the reaction Ir(CH2CHCH2)3* → Ir(CH2CHCH2)2(CH2CHCH)* + H* on Ir(111) precovered with 5.6 NH per nm², 1.61 nm² cell by rev-vdW-DF2 (remark: the layer has a lower arrangement that the search missed; the search may have missed a lower arrangement of the layer) -> dTS(C-H), breaking bond 1.58 Å, magnitude of the imaginary frequency at the transition state in the rigid-slab approximation 867 1/cm, net QTAIM charge on the adsorbate in the transition state -0.07 e, zero-point energy contribution to the forward activation barrier -0.17 eV